Q: What does MACE-MPA-0 (machine-learned potential) give for Sc3Rh3Ge2Si in P-62m?
A: The shear modulus (Hill average) is 69.05 GPa, the Young's modulus (Hill average) is 178.6 GPa, the elastic constant C11 is 246.9 GPa, the elastic constant C12 is 102.0 GPa, the elastic constant C13 is 111.4 GPa and the elastic constant C33 is 171.5 GPa.

Task: estimate the PET-OMAD-S (machine-learned potential) result for wurtzite silicon carbide (initial structure: wurtzite).
Answer: shear modulus (Hill average) 186.2 GPa, Young's modulus (Hill average) 432.3 GPa, elastic constant C11 490.2 GPa, elastic constant C12 112.8 GPa, elastic constant C13 39.13 GPa and elastic constant C33 551.2 GPa
When SiC (6H, P63mc) is measured, the Young's modulus is 450 GPa (approximate value). When SiC (phase not stated) is measured, the shear modulus is 174 GPa.

Q: What does PET-OMAD-S (machine-learned potential) give for tetragonal MgRhZn intermetallic in I4mm, tetragonal?
A: The shear modulus (Hill average) is 49.80 GPa, the Young's modulus (Hill average) is 127.7 GPa, the elastic constant C11 is 152.1 GPa, the elastic constant C12 is 92.96 GPa, the elastic constant C13 is 78.42 GPa and the elastic constant C33 is 104.2 GPa.

Q: What does PBEsol give for monoclinic potassium palladium oxide K2PdO3 in C2/m, monoclinic?
A: The shear modulus (Hill average) is 39.30 GPa, the Young's modulus (Hill average) is 102.6 GPa, the Poisson's ratio (Hill average) is 0.305, the longitudinal speed of sound in a polycrystal is 5.490 km/s and the transverse speed of sound in a polycrystal is 2.907 km/s.

Q: What does PBEsol give for monoclinic copper cadmium gallium sulfide CuCdGaS3 in Cm, monoclinic?
A: The shear modulus (Hill average) is 27.75 GPa, the Young's modulus (Hill average) is 74.27 GPa, the Poisson's ratio (Hill average) is 0.338, the longitudinal speed of sound in a polycrystal is 4.924 km/s and the transverse speed of sound in a polycrystal is 2.436 km/s.

Task: estimate the SevenNet-l3i5 (machine-learned potential) result for monoclinic W4NbMo3 intermetallic in Cm, monoclinic.
Answer: shear modulus (Hill average) 68.41 GPa, Young's modulus (Hill average) 189.4 GPa, highest zone-centre vibration of the computed cell 217.0 cm⁻¹, energy of mixing from WMo and WNb in the P21/m structure 4.504 meV/atom, Poisson's ratio (Hill average) 0.384 and longitudinal speed of sound in a polycrystal 5.051 km/s

Task: estimate the MACE-MPA-0 (machine-learned potential) result for tetragonal ScZr2 intermetallic in I4/mmm, tetragonal.
Answer: shear modulus (Hill average) 29.52 GPa, Young's modulus (Hill average) 76.25 GPa, elastic constant C11 120.9 GPa, elastic constant C12 13.96 GPa, elastic constant C13 49.83 GPa and elastic constant C33 80.11 GPa

Task: estimate the PET-OMAD-S (machine-learned potential) result for Pt4AlGe3 in Pm.
Answer: shear modulus (Hill average) 53.77 GPa, Young's modulus (Hill average) 144.9 GPa, highest zone-centre vibration of the computed cell 341.6 cm⁻¹, Poisson's ratio (Hill average) 0.347, longitudinal speed of sound in a polycrystal 4.148 km/s and transverse speed of sound in a polycrystal 2.007 km/s

Q: What does PET-OMat-S+D3(BJ) (machine-learned potential) give for CsAlSi in P63/mmc?
A: The shear modulus (Hill average) is 19.26 GPa, the Young's modulus (Hill average) is 48.06 GPa, the elastic constant C11 is 92.27 GPa, the elastic constant C12 is 31.95 GPa, the elastic constant C13 is 5.14 GPa and the elastic constant C33 is 45.05 GPa.

Q: What does PBEsol give for tetragonal gold indium aluminum telluride AuIn4AlTe8 in P-42m, tetragonal?
A: The shear modulus (Hill average) is 14.32 GPa, the Young's modulus (Hill average) is 36.69 GPa, the elastic constant C11 is 40.09 GPa, the elastic constant C12 is 21.37 GPa and the elastic constant C13 is 21.99 GPa.

Q: What does MACE-MPA-0+D3(BJ) (machine-learned potential) give for tetragonal Na3LiCl3Br in P4/mmm, tetragonal?
A: The shear modulus (Hill average) is 17.13 GPa, the Young's modulus (Hill average) is 42.26 GPa, the highest zone-centre vibration of the computed cell is 217.7 cm⁻¹, the Poisson's ratio (Hill average) is 0.234, the longitudinal speed of sound in a polycrystal is 4.408 km/s and the transverse speed of sound in a polycrystal is 2.599 km/s.

Q: What does PBEsol give for tetragonal ordered In0.8Al0.2Sb in I-4, tetragonal?
A: The shear modulus (Hill average) is 22.01 GPa, the Young's modulus (Hill average) is 56.67 GPa, the elastic constant C11 is 69.25 GPa, the elastic constant C12 is 29.52 GPa, the elastic constant C13 is 34.51 GPa and the elastic constant C33 is 64.28 GPa.

Task: estimate the PET-MAD-S 1.6 (machine-learned potential) result for tetragonal lithium indium aluminum selenide Li2InAlSe4 in I-4, tetragonal.
Answer: shear modulus (Hill average) 17.63 GPa, Young's modulus (Hill average) 45.43 GPa, elastic constant C11 49.76 GPa, elastic constant C12 24.13 GPa, elastic constant C13 30.81 GPa and elastic constant C33 53.03 GPa

Q: What does PET-MAD-S 1.6 (machine-learned potential) give for tetragonal Zn2PtAg intermetallic in P4/mmm, tetragonal?
A: The shear modulus (Hill average) is 43.57 GPa, the Young's modulus (Hill average) is 115.6 GPa, the elastic constant C11 is 190.7 GPa, the elastic constant C12 is 79.97 GPa, the elastic constant C13 is 91.84 GPa and the elastic constant C33 is 118.3 GPa.

Task: estimate the SevenNet-l3i5 (machine-learned potential) result for tetragonal TaNbW3 intermetallic in I4mm, tetragonal.
Answer: shear modulus (Hill average) 66.33 GPa, Young's modulus (Hill average) 183.6 GPa, elastic constant C11 342.9 GPa, elastic constant C12 222.1 GPa, elastic constant C13 222.8 GPa and elastic constant C33 351.9 GPa

Task: estimate the PET-OMAD-S (machine-learned potential) result for cubic CaMgIn2 intermetallic in Fm-3m, cubic.
Answer: shear modulus (Hill average) 14.21 GPa, Young's modulus (Hill average) 38.02 GPa, elastic constant C11 47.89 GPa, elastic constant C12 34.76 GPa, elastic constant C44 23.66 GPa and Poisson's ratio (Hill average) 0.338

Q: What does PBEsol give for trigonal MgGeSnS3 in P3m1, trigonal?
A: The shear modulus (Hill average) is 38.93 GPa, the Young's modulus (Hill average) is 98.60 GPa, the elastic constant C11 is 118.2 GPa, the elastic constant C12 is 39.83 GPa and the elastic constant C13 is 51.54 GPa.

Task: estimate the MACE-MPA-0 (machine-learned potential) result for orthorhombic LaNi3Cu2 intermetallic in Cmmm, orthorhombic.
Answer: shear modulus (Hill average) 47.10 GPa, Young's modulus (Hill average) 123.4 GPa, Poisson's ratio (Hill average) 0.310, longitudinal speed of sound in a polycrystal 4.570 km/s, transverse speed of sound in a polycrystal 2.398 km/s and elastic Debye temperature 324.2 K
When LaNi3Cu2 (Haucke compound, P6/mmm) is measured, the Debye temperature is 349.3 K (polycrystal, calorimetric, low-temperature calorimetry).

Task: estimate the HSE06 result for trigonal ordered Sn0.375Ge0.25Si0.375 in P3m1, trigonal.
Answer: shear modulus (Hill average) 36.26 GPa, Young's modulus (Hill average) 91.09 GPa, elastic constant C11 105.2 GPa, elastic constant C12 41.53 GPa, elastic constant C13 29.98 GPa and elastic constant C33 149.8 GPa

Task: estimate the SevenNet-0 (machine-learned potential) result for rhombohedral lanthanum indium sulfide La3InS6 in R3, rhombohedral.
Answer: shear modulus (Hill average) 15.00 GPa, Young's modulus (Hill average) 41.47 GPa, elastic constant C11 90.76 GPa, elastic constant C12 60.42 GPa, elastic constant C13 46.21 GPa and elastic constant C33 61.72 GPa

Task: estimate the PET-OMat-S (machine-learned potential) result for trigonal RuAl5 intermetallic in P-3m1, trigonal.
Answer: shear modulus (Hill average) 37.31 GPa, Young's modulus (Hill average) 99.35 GPa, elastic constant C11 149.2 GPa, elastic constant C12 66.08 GPa, elastic constant C13 72.81 GPa and elastic constant C33 164.5 GPa

Q: What does PET-OMat-S (machine-learned potential) give for tetragonal Ta3V2 intermetallic in I4/mmm, tetragonal?
A: The shear modulus (Hill average) is 26.72 GPa, the Young's modulus (Hill average) is 76.28 GPa, the elastic constant C11 is 223.8 GPa, the elastic constant C12 is 149.1 GPa, the elastic constant C13 is 149.2 GPa and the elastic constant C33 is 228.0 GPa.

Task: estimate the PET-OMAD-S (machine-learned potential) result for cubic lithium aluminum silicide LiAlSi in F-43m, cubic.
Answer: shear modulus (Hill average) 50.71 GPa, Young's modulus (Hill average) 121.4 GPa, elastic constant C11 126.1 GPa, elastic constant C12 37.24 GPa, elastic constant C44 55.37 GPa and Poisson's ratio (Hill average) 0.197

Q: What does BEEF-vdW give for orthorhombic BeCd3Te2Se2 in Cmm2, orthorhombic?
A: The shear modulus (Hill average) is 17.03 GPa, the Young's modulus (Hill average) is 44.97 GPa, the highest zone-centre vibration of the computed cell is 394.3 cm⁻¹, the energy of mixing from BeCd3Se4 and BeCd3Te4 in the P-43m structure is 15.05 meV/atom, the Poisson's ratio (Hill average) is 0.320 and the longitudinal speed of sound in a polycrystal is 3.492 km/s.